Computed values

rhombohedral Al₂Zn₃S₆ in R3, p-type transport
functional: HSE06 + SOC
Seebeck coefficient at 300 K (doping 1e+18 per cm³): 611 μV/K
Seebeck coefficient at 300 K (doping 1e+19 per cm³): 413 μV/K
Seebeck coefficient at 300 K (doping 1e+20 per cm³): 218 μV/K
Seebeck coefficient at 300 K (doping 1e+21 per cm³): 60 μV/K